Crystal & Space group & Method & Remark & net magnetic moment μ [μ_B/atom] \\
\hline
MoNiSi & Imma & DFT (r2SCAN) & - & 0.00 \\
TlAl$_{2}$SbO$_{6}$ & C2/m & r2SCAN+rVV10 & - & 0.00 \\
KLi$_{2}$Be$_{3}$P$_{3}$ & C2/m & DFT (r2SCAN) & - & 0.00 \\
Tl3VO4 & Imm2 & DFT (r2SCAN) & - & 0.00 \\
Zr$_{8}$H$_{9}$ & F$\bar{4}$3m & DFT (r2SCAN) & - & 0.00 \\
La2AlGe2 & Cmcm & DFT (r2SCAN) & the magnetic order is undecided & 0.12 \\
ThRhAs & F$\bar{4}$3m & r2SCAN+rVV10 & - & 0.00 \\
RbAuS & Cmcm & r2SCAN+rVV10 & - & 0.00 \\